formula & space group & system & measured & method & result \\
\hline
Pd3Te2 & P21/m & - & - & DFT (r2SCAN) & E$_{f}$ -0.31 eV per atom \\
Mn$_{3}$P$_{2}$S$_{7}$ & P3m1 & - & - & r²SCAN+rVV10 & E$_{f}$ -0.60 eV per atom \\
TiPtBiO$_{6}$ & C2 & - & - & r²SCAN+rVV10 & E$_{f}$ -1.70 eV per atom \\
Ir$_{3}$RuO$_{8}$ & Immm & double counting: following, bands: r2scan, kelvin: 600 & - & r²SCAN+DMFT at 600 K, paramagnetic & E$_{g}$ (DMFT, paramagnetic) 0.0 eV; ratio of the DMFT effective mass to the band mass 1.12; linear specific-heat coefficient γ (DMFT, per f.u.) 16.4 mJ/(mol K²); largest PM-state long-lived site magnetic moment along one axis calculated with DMFT 0.27 μB; maximum instantaneous local moment along a single axis (DMFT) 1.39 μB \\
α-boric oxide & P3$_{1}$21 & - & cohesive energy 6.4718 eV per atom (hexagonal, 0 K) & diffusion Monte Carlo on cohesion (with LDA's fixed nodes) & DMC cohesive energy 6.71 eV per atom \\
Pt$_{4}$Zr$_{3}$Th & Pmm2 & - & - & DFT (r2SCAN) & mean atomic volume 20.6 Å^3/atom \\
CrCuSrF$_{6}$ & P2$_{1}$2$_{1}$2$_{1}$ & - & - & r²SCAN+U & E$_{f}$ -3.01 eV per atom \\
Fe$_{3}$NaK$_{2}$O$_{6}$ & Cmc2$_{1}$ & - & - & r²SCAN+U & energy lowering from the trial's own spin structure to the most stable one found, whether collinear or non-collinear 17.3 meV per magnetic atom; energy gain of noncollinear order at fixed geometry 14.2 meV per magnetic atom; angle between the closest noncollinear magnetic moments 135 deg; energy gain of noncollinear order over the lowest collinear state 17.3 meV per magnetic atom; noncoplanar energy gain ΔE vs. the lowest collinear or coplanar spin arrangement 0.0 meV per magnetic atom; energy of the FM state above the lowest magnetic order (collinear or noncollinear) 274 meV per magnetic atom \\
chalcopyrite magnesium germanium phosphide & - & - & MgGeP2 (sphalerite, F-43m): band gap 2.0 eV & hybrid DFT (HSE06) & computed lowest direct bandgap 2.07 eV \\
anti-Ruddlesden-Popper Ca4Sb2O & I4/mmm & - & - & r²SCAN+rVV10 & net magnetization 0.00 μB/atom \\
cubic Laves phase Co$_{2}$Ti & - & - & - & r²SCAN+DMFT at 600 K with a fixed double counting & magnetic-ion PDOS normalized to the total DOS at the poorer DMFT gap edge (0 when the gap is absent or determined by a wide band) 0.00 % \\
VSr$_{2}$O$_{4}$F & C2/c & - & - & DFT (r2SCAN) & net magnetization 0.00 μB/atom \\
ScGeNbO6 & P42nm & - & - & DFT (r2SCAN) & mass density 5.15 g/cm^3; energy relative to competing phases 64 meV atom⁻¹; cohesion energy 6.27 eV per atom \\
Co$_{7}$Ge$_{3}$(110) surface & C2/m & - & - & DFT (r2SCAN) & surface energy per unit area 1.61 J/m2 \\
Pd$_{6}$SiB & Pmc2$_{1}$ & - & - & DFT (r2SCAN) & mean atomic volume 13.6 Å^3/atom \\
Fe$_{4}$Mn$_{3}$CrTi$_{3}$Zr(01$\bar{1}$2) surface & R3m & - & - & DFT (r2SCAN) & surface energy per unit area 2.35 J/m2 \\